Calculations on 4H-SiC (space group P6₃mc) in which P replaces 2.08% of the Si atoms (1.0×10²¹ cm⁻³) (periodic array of neutral dopants, site beside 4 C (quasi-cubic), at the undoped r2SCAN lattice, site symmetry 3m, no spin-orbit coupling) with LAK on r2SCAN geometries (remark: not checked against measurements; another form is close in energy, and other methods may prefer it) yield a zone-folding-corrected Fermi velocity ratio vF(doped)/vF(undoped band) of 0.98, a spectral weight of the band crossing EF after unfolding of 97 %, a contribution of phosphorus orbitals to the band on the Fermi surface (FS) of 4.3 % and a Fermi-surface band character from the original atom on the dopant site, before substitution of 1.3 %.
With TASK on r2SCAN geometries, we obtain for P6_3mc ZnO with a substitutional Ge_Zn concentration of 5.9×10²⁰ cm⁻³ (1.39% of Zn sites) (periodic array of neutral dopants, at the undoped r2SCAN lattice, no spin-orbit coupling) (remark: not checked against measurements) a zone-folding-corrected Fermi velocity ratio vF(doped)/vF(undoped band) of 1, a spectral weight of the band crossing EF after unfolding of 93 %, a contribution of germanium orbitals to the band on the Fermi surface (FS) of 2.4 % and a Fermi-surface band character from the original atom on the dopant site, before substitution of 0.6 %.
With LAK on r2SCAN geometries, we obtain for InGaZnO4:Hf (R3m, 11.1% substitution on the Ga site, [Hf] = 1.4×10²¹ cm⁻³) (crystal with Ga and Zn in separate layers, periodic array of neutral dopants, at the undoped r2SCAN lattice, no spin-orbit coupling) (remark: not checked against measurements) a zone-folding-corrected Fermi velocity ratio vF(doped)/vF(undoped band) of 0.99, a spectral weight of the band crossing EF after unfolding of 98 %, a contribution of hafnium orbitals to the band on the Fermi surface (FS) of 1.1 % and a Fermi-surface band character from the original atom on the dopant site, before substitution of 1.9 %.
With TASK on r2SCAN geometries, we obtain for InGaZnO4:Ti (R3m, 11.1% substitution on the Zn site, [Ti] = 1.4×10²¹ cm⁻³) (crystal with Ga and Zn in separate layers, periodic array of neutral dopants, at the undoped r2SCAN lattice, no spin-orbit coupling) (remark: not checked against measurements) a zone-folding-corrected Fermi velocity ratio vF(doped)/vF(undoped band) of 0.96, a spectral weight of the band crossing EF after unfolding of 93 %, a contribution of titanium orbitals to the band on the Fermi surface (FS) of 4.4 % and a Fermi-surface band character from the original atom on the dopant site, before substitution of 0.8 %.
With HSE06 on r2SCAN geometries, we obtain for 3C-SiC (F-43m) with P on 6.25% of the C sites (3.0×10²¹ cm⁻³) (periodic array of neutral dopants, at the undoped r2SCAN lattice, no spin-orbit coupling) (remark: not checked against measurements) a zone-folding-corrected Fermi velocity ratio vF(doped)/vF(undoped band) of 1.04, a spectral weight of the band crossing EF after unfolding of 89 %, a contribution of phosphorus orbitals to the band on the Fermi surface (FS) of 5.4 % and a Fermi-surface band character from the original atom on the dopant site, before substitution of 1.5 %.
Calculations on 3C-SiC:Ga (F-43m, [Ga] = 1.5×10²¹ cm⁻³, 3.12% of C sites) (periodic array of neutral dopants, at the undoped r2SCAN lattice, no spin-orbit coupling) with DFT-r2SCAN (remark: not checked against measurements) yield a band velocity relative to the undoped band's (corrected for the array's band folding, valence band, at the level that one hole per dopant would reach) of 0.95, a Bloch character retained by the unfolded valence band at the energy to which one hole per dopant would empty it of 63 %, a share of the band on Ga (valence band, at the level that one hole per dopant would reach) of 1.3 % and a share of the band on the replaced atom before doping (valence band, at the level that one hole per dopant would reach) of 2.3 %.
With DFT-r2SCAN, we obtain for Al-doped Ge (Fd-3m, 2.0×10²⁰ cm⁻³, 0.463 at.% substitutional Al) (periodic array of neutral dopants, at the undoped r2SCAN lattice, no spin-orbit coupling, conduction band edge taken at L) (remark: not checked against measurements) a zone-folding-corrected Fermi velocity ratio vF(doped)/vF(undoped band) of 0.99, a spectral weight of the band crossing EF after unfolding of 98 %, a contribution of aluminum orbitals to the band on the Fermi surface (FS) of 0.5 % and a Fermi-surface band character from the original atom on the dopant site, before substitution of 0.5 %.
With LAK on r2SCAN geometries, we obtain for SiGe (F-43m) with Bi on 3.12% of the Ge sites (7.3×10²⁰ cm⁻³) (ordered alloy, periodic array of neutral dopants, at the undoped r2SCAN lattice, no spin-orbit coupling) (remark: not checked against measurements; the mass is rough, as the band is strongly mixed) a zone-folding-corrected Fermi velocity ratio vF(doped)/vF(undoped band) of 1.01.
Calculations on Ga-substituted Si3Ge (P-4m2, 6.25% of Ge atoms replaced, dopant density 7.5×10²⁰ cm⁻³) (ordered alloy, periodic array of neutral dopants, at the undoped r2SCAN lattice, no spin-orbit coupling) with LAK on r2SCAN geometries (remark: not checked against measurements) yield a zone-folding-corrected Fermi velocity ratio vF(doped)/vF(undoped band) of 0.99, a spectral weight of the band crossing EF after unfolding of 93 %, a contribution of gallium orbitals to the band on the Fermi surface (FS) of 5.3 % and a Fermi-surface band character from the original atom on the dopant site, before substitution of 2.1 %.
With LAK on r2SCAN geometries, we obtain for SnO2 (P42/mnm) with P on 4.17% of the Sn sites (1.1×10²¹ cm⁻³) (periodic array of neutral dopants, at the undoped r2SCAN lattice, no spin-orbit coupling) (remark: not checked against measurements) a zone-folding-corrected Fermi velocity ratio vF(doped)/vF(undoped band) of 1.01, a spectral weight of the band crossing EF after unfolding of 95 %, a contribution of phosphorus orbitals to the band on the Fermi surface (FS) of 2.8 % and a Fermi-surface band character from the original atom on the dopant site, before substitution of 2.3 %.
Calculations on 4H-SiC (P63mc) with Al on 6.25% of the Si sites (3.0×10²¹ cm⁻³) (periodic array of neutral dopants, site beside 4 C (hexagonal), at the undoped r2SCAN lattice, site symmetry 3m, no spin-orbit coupling) with LAK on r2SCAN geometries (remark: not checked against measurements; another form is close in energy, and other methods may prefer it; the mass is rough, as the band is strongly mixed) yield a zone-folding-corrected Fermi velocity ratio vF(doped)/vF(undoped band) of 0.81.
Calculations on InGaZnO4:Ge (R3m, 25% substitution on the Ga site, [Ge] = 3.1×10²¹ cm⁻³) (crystal with Ga and Zn in separate layers, periodic array of neutral dopants, at the undoped r2SCAN lattice, no spin-orbit coupling) with HSE06 on r2SCAN geometries (remark: not checked against measurements) yield a zone-folding-corrected Fermi velocity ratio vF(doped)/vF(undoped band) of 1.05, a spectral weight of the band crossing EF after unfolding of 93 %, a contribution of germanium orbitals to the band on the Fermi surface (FS) of 10 % and a Fermi-surface band character from the original atom on the dopant site, before substitution of 4.3 %.
Calculations on 4H-SiC (P63mc) with Sn on 1.56% of the Si sites (7.6×10²⁰ cm⁻³) (periodic array of neutral dopants, site beside 4 C (hexagonal), at the undoped r2SCAN lattice, site symmetry 3m, no spin-orbit coupling) with HSE06 on r2SCAN geometries (remark: not checked against measurements; another form is close in energy, and other methods may prefer it) yield a doped-to-undoped conduction band velocity ratio at the filling level for one electron per dopant, corrected for supercell band folding of 1, an unfolded conduction band (CB) weight at the Fermi level for an electron density equal to the dopant density of 98 %, a Sn character of the CB (at EF for 1 e⁻ per dopant) of 1.6 % and a projected weight of the undoped conduction band on the atom to be replaced, at the level one electron per dopant would reach of 1.1 %.
Calculations on InAs (F-43m) with P on 6.25% of the As sites (1.1×10²¹ cm⁻³) (periodic array of neutral dopants, at the undoped r2SCAN+rVV10 lattice, no spin-orbit coupling) with TASK on r2SCAN geometries (remark: not checked against measurements) yield a doped-to-undoped conduction band velocity ratio at the filling level for one electron per dopant, corrected for supercell band folding of 0.99, an unfolded conduction band (CB) weight at the Fermi level for an electron density equal to the dopant density of 100 %, a P character of the CB (at EF for 1 e⁻ per dopant) of 3.6 % and a projected weight of the undoped conduction band on the atom to be replaced, at the level one electron per dopant would reach of 3.1 %.
With LAK on r2SCAN+rVV10 geometries, we obtain for 2H-phase MoTe2 (P63/mmc) with 3.12% Ta-for-Mo substitution (dopant concentration 4.1×10²⁰ cm⁻³) (bulk layered crystal, periodic array of neutral dopants, at the undoped r2SCAN+rVV10 lattice, no spin-orbit coupling) (remark: not checked against measurements) a zone-folding-corrected Fermi velocity ratio vF(doped)/vF(undoped band) of 1.01, a spectral weight of the band crossing EF after unfolding of 72 %, a contribution of tantalum orbitals to the band on the Fermi surface (FS) of 4.7 % and a Fermi-surface band character from the original atom on the dopant site, before substitution of 2.4 %.
Calculations on SiGe:B (F-43m, N_B = 2.2×10²⁰ cm⁻³, 0.926% of Si sites) (ordered alloy, periodic array of neutral dopants, at the undoped r2SCAN lattice, no spin-orbit coupling) with DFT-r2SCAN (remark: not checked against measurements) yield a zone-folding-corrected Fermi velocity ratio vF(doped)/vF(undoped band) of 1, a spectral weight of the band crossing EF after unfolding of 99 %, a contribution of boron orbitals to the band on the Fermi surface (FS) of 0.7 % and a Fermi-surface band character from the original atom on the dopant site, before substitution of 0.4 %.
With DFT-r2SCAN, we obtain for ZnO (P63mc) with Si on 2.08% of the Zn sites (8.8×10²⁰ cm⁻³) (periodic array of neutral dopants, at the undoped r2SCAN lattice, no spin-orbit coupling) (remark: not checked against measurements) a zone-folding-corrected Fermi velocity ratio vF(doped)/vF(undoped band) of 0.99, a spectral weight of the band crossing EF after unfolding of 97 %, a contribution of silicon orbitals to the band on the Fermi surface (FS) of 0.5 % and a Fermi-surface band character from the original atom on the dopant site, before substitution of 0.9 %.
With HSE06 on r2SCAN geometries, we obtain for SnO2 (P42/mnm) with Si on 4.17% of the Sn sites (1.1×10²¹ cm⁻³) (periodic array of neutral dopants, at the undoped r2SCAN lattice, no spin-orbit coupling) (remark: not checked against measurements) a doped-to-undoped conduction band velocity ratio at the filling level for one electron per dopant, corrected for supercell band folding of 0.99, an unfolded conduction band (CB) weight at the Fermi level for an electron density equal to the dopant density of 99 %, a Si character of the CB (at EF for 1 e⁻ per dopant) of 0.9 % and a projected weight of the undoped conduction band on the atom to be replaced, at the level one electron per dopant would reach of 2.3 %.
Calculations on 3C-SiC:P (F-43m, [P] = 1.5×10²¹ cm⁻³, 3.12% of Si sites) (periodic array of neutral dopants, at the undoped r2SCAN lattice, no spin-orbit coupling) with LAK on r2SCAN geometries (remark: not checked against measurements) yield a zone-folding-corrected Fermi velocity ratio vF(doped)/vF(undoped band) of 0.99, a spectral weight of the band crossing EF after unfolding of 97 %, a contribution of phosphorus orbitals to the band on the Fermi surface (FS) of 6.0 % and a Fermi-surface band character from the original atom on the dopant site, before substitution of 2.3 %.
Calculations on InP:Ge (F-43m, N_Ge = 6.1×10²⁰ cm⁻³, 3.12% of P sites) (periodic array of neutral dopants, at the undoped r2SCAN+rVV10 lattice, no spin-orbit coupling) with HSE06 on r2SCAN geometries (remark: not checked against measurements; the mass is rough, as the band is strongly mixed) yield a zone-folding-corrected Fermi velocity ratio vF(doped)/vF(undoped band) of 1.
Calculations on InP:Mg (F-43m, N_Mg = 6.1×10²⁰ cm⁻³, 3.12% of In sites) (periodic array of neutral dopants, at the undoped r2SCAN+rVV10 lattice, no spin-orbit coupling) with TASK on r2SCAN geometries (remark: not checked against measurements) yield a zone-folding-corrected Fermi velocity ratio vF(doped)/vF(undoped band) of 0.96, a spectral weight of the band crossing EF after unfolding of 98 %, a contribution of magnesium orbitals to the band on the Fermi surface (FS) of 0.3 % and a Fermi-surface band character from the original atom on the dopant site, before substitution of 0.8 %.
With DFT-r2SCAN, we obtain for Si-doped InAs (F-43m, 6.25% of As sites substituted, 1.1×10²¹ cm⁻³) (periodic array of neutral dopants, at the undoped r2SCAN+rVV10 lattice, no spin-orbit coupling) (remark: not checked against measurements) a zone-folding-corrected Fermi velocity ratio vF(doped)/vF(undoped band) of 1.03, a spectral weight of the band crossing EF after unfolding of 80 %, a contribution of silicon orbitals to the band on the Fermi surface (FS) of 8.3 % and a Fermi-surface band character from the original atom on the dopant site, before substitution of 4.6 %.
Calculations on Si3Ge (P-4m2) with Al on 1.04% of the Si sites (3.8×10²⁰ cm⁻³) (ordered alloy, periodic array of neutral dopants, site beside 2 Si and 2 Ge, at the undoped r2SCAN lattice, site symmetry mm2, no spin-orbit coupling) with TASK on r2SCAN geometries (remark: not checked against measurements; another form is close in energy, and other methods may prefer it) yield a zone-folding-corrected Fermi velocity ratio vF(doped)/vF(undoped band) of 0.97, a spectral weight of the band crossing EF after unfolding of 92 %, a contribution of aluminum orbitals to the band on the Fermi surface (FS) of 2.0 % and a Fermi-surface band character from the original atom on the dopant site, before substitution of 0.7 %.
With LAK on r2SCAN geometries, we obtain for 3C-SiC:In (F-43m, [In] = 3.0×10²¹ cm⁻³, 6.25% of C sites) (periodic array of neutral dopants, at the undoped r2SCAN lattice, no spin-orbit coupling) (remark: not checked against measurements) a band velocity relative to the undoped band's (corrected for the array's band folding, valence band, at the level that one hole per dopant would reach) of 0.99, a Bloch character retained by the unfolded valence band at the energy to which one hole per dopant would empty it of 56 %, a share of the band on In (valence band, at the level that one hole per dopant would reach) of 0.7 % and a share of the band on the replaced atom before doping (valence band, at the level that one hole per dopant would reach) of 4.5 %.
Calculations on Al-doped Si3Ge (P-4m2, 1.5×10²¹ cm⁻³, 12.5% of Ge sites substituted) (ordered alloy, periodic array of neutral dopants, at the undoped r2SCAN lattice, no spin-orbit coupling) with TASK on r2SCAN geometries (remark: not checked against measurements) yield a zone-folding-corrected Fermi velocity ratio vF(doped)/vF(undoped band) of 0.97, a spectral weight of the band crossing EF after unfolding of 82 %, a contribution of aluminum orbitals to the band on the Fermi surface (FS) of 5.6 % and a Fermi-surface band character from the original atom on the dopant site, before substitution of 4.3 %.
With LAK on r2SCAN geometries, we obtain for Pb-doped SiGe (F-43m, 6.25% of Ge sites substituted, 1.5×10²¹ cm⁻³) (ordered alloy, periodic array of neutral dopants, at the undoped r2SCAN lattice, no spin-orbit coupling) (remark: not checked against measurements) a doped-to-undoped conduction band velocity ratio at the filling level for one electron per dopant, corrected for supercell band folding of 1.01, an unfolded conduction band (CB) weight at the Fermi level for an electron density equal to the dopant density of 95 %, a Pb character of the CB (at EF for 1 e⁻ per dopant) of 4.3 % and a projected weight of the undoped conduction band on the atom to be replaced, at the level one electron per dopant would reach of 3.3 %.
Calculations on In2O3 (space group Ia-3) with 6.25% of the In atoms replaced by Ti (1.9×10²¹ cm⁻³) (periodic array of neutral dopants, site beside 6 O, at the undoped r2SCAN lattice, site symmetry 2, no spin-orbit coupling) with HSE06 on r2SCAN geometries (remark: not checked against measurements; another form is close in energy, and other methods may prefer it) yield a zone-folding-corrected Fermi velocity ratio vF(doped)/vF(undoped band) of 0.86, a spectral weight of the band crossing EF after unfolding of 80 %, a contribution of titanium orbitals to the band on the Fermi surface (FS) of 11 % and a Fermi-surface band character from the original atom on the dopant site, before substitution of 3.2 %.
Calculations on ZnO (P63mc) with S on 2.78% of the O sites (1.2×10²¹ cm⁻³) (periodic array of neutral dopants, at the undoped r2SCAN lattice, no spin-orbit coupling) with TASK on r2SCAN geometries (remark: not checked against measurements) yield a doped-to-undoped conduction band velocity ratio at the filling level for one electron per dopant, corrected for supercell band folding of 1, an unfolded conduction band (CB) weight at the Fermi level for an electron density equal to the dopant density of 97 %, a S character of the CB (at EF for 1 e⁻ per dopant) of 1.5 % and a projected weight of the undoped conduction band on the atom to be replaced, at the level one electron per dopant would reach of 1.5 %.
Calculations on GaAs:Si (F-43m, N_Si = 3.4×10²⁰ cm⁻³, 1.56% of Ga sites) (periodic array of neutral dopants, at the undoped r2SCAN lattice, no spin-orbit coupling) with DFT-r2SCAN (remark: not checked against measurements) yield a zone-folding-corrected Fermi velocity ratio vF(doped)/vF(undoped band) of 0.97, a spectral weight of the band crossing EF after unfolding of 97 %, a contribution of silicon orbitals to the band on the Fermi surface (FS) of 5.1 % and a Fermi-surface band character from the original atom on the dopant site, before substitution of 0.9 %.
With HSE06 on r2SCAN+rVV10 geometries, we obtain for phosphorus-doped 2H-MoS2 (P63/mmc) at a doping concentration of 2.3×10²¹ cm⁻³ (6.25% of S sites) (bulk layered crystal, periodic array of neutral dopants, at the undoped r2SCAN+rVV10 lattice, no spin-orbit coupling) (remark: not checked against measurements) a zone-folding-corrected Fermi velocity ratio vF(doped)/vF(undoped band) of 1.03, a spectral weight of the band crossing EF after unfolding of 73 %, a contribution of phosphorus orbitals to the band on the Fermi surface (FS) of 4.8 % and a Fermi-surface band character from the original atom on the dopant site, before substitution of 1.9 %.
Calculations on InGaZnO4:Sc (R3m, 25% substitution on the Ga site, [Sc] = 3.1×10²¹ cm⁻³) (crystal with Ga and Zn in separate layers, periodic array of neutral dopants, at the undoped r2SCAN lattice, no spin-orbit coupling) with LAK on r2SCAN geometries (remark: not checked against measurements) yield a doped-to-undoped conduction band velocity ratio at the filling level for one electron per dopant, corrected for supercell band folding of 1.02, an unfolded conduction band (CB) weight at the Fermi level for an electron density equal to the dopant density of 92 %, a Sc character of the CB (at EF for 1 e⁻ per dopant) of 1.4 % and a projected weight of the undoped conduction band on the atom to be replaced, at the level one electron per dopant would reach of 4.5 %.
Calculations on SiGe (F-43m) with C on 3.12% of the Ge sites (7.3×10²⁰ cm⁻³) (ordered alloy, periodic array of neutral dopants, at the undoped r2SCAN lattice, no spin-orbit coupling) with DFT-r2SCAN (remark: not checked against measurements) yield a doped-to-undoped conduction band velocity ratio at the filling level for one electron per dopant, corrected for supercell band folding of 0.94, an unfolded conduction band (CB) weight at the Fermi level for an electron density equal to the dopant density of 78 %, a C character of the CB (at EF for 1 e⁻ per dopant) of 2.8 % and a projected weight of the undoped conduction band on the atom to be replaced, at the level one electron per dopant would reach of 1.6 %.